Simulation summary

clean Mo(110), full inhibitor layer of trimethylamine (bound by NMe3 → C3H8N* + ½ H2), A = 1.54 nm², θ = 3.3 molecules nm⁻² by r2SCAN+rVV10 (remark: its electronic state is in doubt) -> mean length of the C-Mo bonds to the surface 2.38 Å, mean length of the N-Mo bonds to the surface 2.33 Å, mean Bader charge of a molecule's largest adsorbed fragment -0.58 e, change in the cell's dipole moment from the uninhibited surface (positive if its positive end points outward) 2.05 e Å